Calculated properties

compound  system  theory  remark  result
α-Al2O3(0001) hydroxylated to 15.3 bridging OH/nm²  reaction OH* + H2O2 → OOH* + H2O (surface group's replacement), lateral cell size 1.37 nm²  RPBE//r2SCAN+rVV10  not checked against measurements; a lower path may exist; the path ends above the lowest product, and the step's own rise may be far lower; the product isn't quite the equation's  effective activation barrier E_eff (maximum height of any state above any preceding state, desorption included) 2.82 eV
hydroxylated HfO2 (monoclinic) (-111), 2.3 terminal + 2.3 bridging OH/nm^2  reaction O-H* + HfCl4 → O-HfCl3* + HCl (first ligand exchange), lateral cell area of 1.31 nm²  rev-vdW-DF2//r2SCAN+rVV10  r2SCAN+rVV10 missed its lab check on barriers  ΔE‡_overall, largest rise from any state to a subsequent one, desorption step included 1.06 eV
inward hopping of F at the Cu (100) facet  the most weakly bound atom of an adsorbed layer of 5.1 F atoms/nm² (3 per cell), with the others left on the surface, from its most stable site on the surface to that 2.15 to 4.3 Å deep  RPBE on rescaled rev-vdW-DF2 geometries  not checked against measurements; a lower route may have been missed; the saddle leads to a state with another adatom moved  overall energy barrier without zero-point correction 3.05 eV
α-AlF3(01-12) with a single AlF3 ad-unit  ligand transfer F* + Ga(NMe2)3 → NMe2* + GaF(NMe2)2, which hands NMe2 to the added Al atom (originally bonded to 5 F), A = 1.92 nm² per surface cell  rev-vdW-DF2//r2SCAN+rVV10  r2SCAN+rVV10 missed its lab check on barriers; a higher saddle may lie on the way; the product has a lower form; the saddle may be that of another motion  max_(i<j) (Ej − Ei) along the reaction path, including desorption 2.51 eV
O ingress at the Si-terminated (021) face of ZrSi2  c < a < b, 9.8 O nm⁻² adsorbed layer with 6 atoms per cell, most weakly bound atom from its lowest-energy site on the surface to its lowest-energy site at depth 0 to 2.58 Å, other atoms of the layer left on the surface  r2SCAN+rVV10 on rescaled rev-vdW-DF2 geometries  not checked against measurements; magnetic, but relaxed without spin  overall energy barrier without zero-point correction 0.94 eV
H-covered Ge(110)  reaction GeH3(g) + H* → GeH4(g) (abstraction by a radical) at a surface Ge atom, lateral cell area of 1.36 nm²  HSE06-D3(BJ)//r2SCAN+rVV10 with a CCSD(T) cluster correction  r2SCAN+rVV10 missed its lab check on barriers; no saddle was found  ΔE‡_overall, largest rise from any state to a subsequent one, desorption step included 0.21 eV
P diffusion into the Si/Ti-terminated Ti5Si3(0001) surface  from the most stable adsorbed state of P to its most stable absorbed state at depth ≤ 2.15 Å, at 2.1 atoms/nm²  BEEF-vdW on rescaled rev-vdW-DF2 geometries  not checked against measurements  overall energy barrier without zero-point correction 2.32 eV
Ni(111) bearing 1.2 terrace F per nm²  etch step *Ni + *F → NiF(g) (the Ni is an adatom, and takes F from the terrace), A = 0.83 nm² per surface cell  rev-vdW-DF2//r2SCAN+rVV10  not checked against measurements; a higher saddle may lie on the way; the open-shell product is less sure  max_(i<j) (Ej − Ei) along the reaction path, including desorption 3.16 eV
inward hopping of O at the W (110) facet  weakest-bound atom of a 5.3 atoms/nm² O adlayer (3 per supercell), from its preferred adsorption site to its preferred subsurface site in the top 2.15 Å, others still adsorbed  BEEF-vdW on rescaled rev-vdW-DF2 geometries  not checked against measurements; the saddle leads to a state with another adatom moved  overall energy barrier without zero-point correction 4.26 eV
F outdiffusion at θ-CuAl2(001) (Al termination)  least tightly bound of 4 adsorbed F per cell (5.5 per nm²), returning to its most stable surface site from its most stable site up to 2.15 Å below, with the others kept on the surface  BEEF-vdW on rescaled rev-vdW-DF2 geometries  not checked against measurements; the saddle leads to a state with another adatom moved  overall energy barrier without zero-point correction 0.47 eV
H migration toward the interior of ruthenium at its stepped (10-15) surface  weakest-bound of 10 H adatoms per supercell (9.9 atoms/nm²), from its preferred subsurface site in the top 2.15 Å to its preferred site 2.15 to 4.3 Å below the surface, others still adsorbed  BEEF-vdW on rescaled rev-vdW-DF2 geometries  not checked against measurements  overall energy barrier without zero-point correction 0.63 eV
outward O diffusion step at the CoSi(100) surface terminated by Co and Si  least tightly bound of 8 adsorbed O per cell (10.3 per nm²), returning to its most stable surface site from its most stable site up to 2.15 Å below, with the others kept on the surface  rev-vdW-DF2  not checked against measurements; the highest saddle may be that of a move along the surface; the saddle leads to a state with another adatom moved  overall energy barrier without zero-point correction 0.25 eV; ZPE(TS) − ZPE(IS) -0.04 eV; kinetic prefactor (300 °C) 1.1e+13 s⁻¹
inward diffusion of Cl at the Al-terminated γ-TiAl(110) surface  indices of the four-atom cell, 1.5 Cl atoms/nm², from its most stable site on the surface to that up to 2.15 Å deep  RPBE on rescaled rev-vdW-DF2 geometries  not checked against measurements; the saddle leads to a state with a displaced host atom  overall energy barrier without zero-point correction 4.30 eV
a-Ta2O5 with 4.7 OH/nm²  reaction O-H* + Ta(NtBu)(NEt2)3 → O-Ta(NtBu)(NEt2)2* + HNEt2 (first ligand exchange), lateral cell area of 1.27 nm²  ωB97M-V//r2SCAN+rVV10  r2SCAN+rVV10 missed its lab check on barriers; no saddle was found; one patch of a glass that a learned potential made; the barrier from the intact adsorbed state is unknown  ΔE‡_overall, largest rise from any state to a subsequent one, desorption step included 0.89 eV
GaF3(01-12) with a single extra GaF3 formula unit  ligand transfer F* + SiCl4 → Cl* + SiFCl3, which hands Cl to the added Ga atom (originally bonded to 6 F), A = 2.01 nm² per surface cell  HSE06-D3(BJ)//r2SCAN+rVV10  r2SCAN+rVV10 missed its lab check on barriers; includes a rearrangement after desorption; the barrier may be largely the molecule's release from another site  max_(i<j) (Ej − Ei) along the reaction path, including desorption 0.73 eV
(100) HfF4  ligand transfer F* + Ga(CH3)3 → CH3* + GaF(CH3)2, which hands CH3 to a top Hf atom (originally bonded to 6 F), A = 1.52 nm² per surface cell  HSE06-D3(BJ)//r2SCAN+rVV10  r2SCAN+rVV10 missed its lab check on barriers; a lower path may exist; a more strongly bound state lies off this path  max_(i<j) (Ej − Ei) along the reaction path, including desorption 1.91 eV
inward migration of B at the mixed Mo/Si-terminated (110) surface of tetragonal MoSi2  from the most stable adsorbed state of B to its most stable absorbed state at depth ≤ 2.15 Å, at 1.9 atoms/nm²  r2SCAN+rVV10 on rescaled rev-vdW-DF2 geometries  not checked against measurements; the highest saddle may be that of a move along the surface; the saddle leads to a state with a displaced host atom  overall energy barrier without zero-point correction 0.27 eV
inward diffusion of F at the Ru/Si-terminated CsCl-type RuSi(110) surface  1.4 F atoms/nm², from its most stable site on the surface to that up to 2.15 Å deep  BEEF-vdW on rescaled rev-vdW-DF2 geometries  not checked against measurements; the shallow and deep sites lie at nearly one depth; the saddle leads to a state with a displaced host atom  overall energy barrier without zero-point correction 5.31 eV
(0001) LaF3  ligand transfer F* + MoO2Cl2 → Cl* + MoO2FCl, which hands Cl to a top La atom (originally bonded to 9 F), A = 1.33 nm² per surface cell  ωB97M-V//r2SCAN+rVV10  r2SCAN+rVV10 missed its lab check on barriers; a higher saddle may lie on the way; a lower path may exist; a more strongly bound state lies off this path; other bonds change too  max_(i<j) (Ej − Ei) along the reaction path, including desorption 1.31 eV
F migration (outward) at NiSi2(111) (Si termination)  least tightly bound of 3 adsorbed F per cell (5.9 per nm²), returning to its most stable surface site from its most stable site up to 2.58 Å below, with the others kept on the surface  rev-vdW-DF2  not checked against measurements; a whole plane shifted sideways, so it may depend on the slab's size; the saddle leads to a state with another adatom moved  overall energy barrier without zero-point correction 0.76 eV; ZPE(TS) − ZPE(IS) -0.01 eV; kinetic prefactor (300 °C) 3.3e+12 s⁻¹
Ti(0001) bearing 3.4 terrace Cl per nm²  etch step *TiCl2 + *Cl → TiCl3(g) (the Ti is an adatom, and takes Cl from the terrace), A = 1.19 nm² per surface cell  rev-vdW-DF2//r2SCAN+rVV10  not checked against measurements; its electronic state is in doubt; r2SCAN+rVV10's magnetism here may be an artefact; the open-shell product is less sure  max_(i<j) (Ej − Ei) along the reaction path, including desorption 5.36 eV
N ingress at the Al-terminated (100) face of NiAl  weakest-bound atom of a 10.6 atoms/nm² N adlayer (7 per supercell), from its preferred adsorption site to its preferred subsurface site in the top 2.15 Å, others still adsorbed  rev-vdW-DF2  not checked against measurements  overall energy barrier without zero-point correction 5.61 eV; ZPE(TS) − ZPE(IS) -0.03 eV; kinetic prefactor (300 °C) 7.5e+12 s⁻¹
(2×1)-reconstructed Si(100) surface with each dimer atom capped by a single H  etch step (*Si)2(*SiH)Si• + FNO(g) → (*Si)2(*SiH)SiF + NO(g) (the dangling bond taking F from FNO), 1.18 nm² slab model  rev-vdW-DF2//r2SCAN+rVV10  r2SCAN+rVV10 missed its lab check on barriers; no saddle was found; other bonds change too; semilocal DFT tends to lower or remove radicals' barriers  ΔE_overall (maximum of later-state minus earlier-state energy, incl. desorption) 1.58 eV
hydroxylated hexagonal-phase La2O3 (0001) (OH coverage = 10.0 nm⁻²)  reaction O-H* + O-Zr(C5H5)(NMe2)2* → (O)2Zr(C5H5)(NMe2)* + HNMe2 (later ligand exchange; following O-H* + ZrCp(NMe2)3 → O-Zr(C5H5)(NMe2)2* + HNMe2; the grafted Zr is bonded to one O and one OH of the surface), lateral cell area of 1.20 nm²  rev-vdW-DF2//r2SCAN+rVV10  r2SCAN+rVV10 missed its lab check on barriers; may be largely strain; other bonds change too; the path ends above the lowest product, and the step's own rise may be far lower  ΔE‡_overall, largest rise from any state to a subsequent one, desorption step included 0.56 eV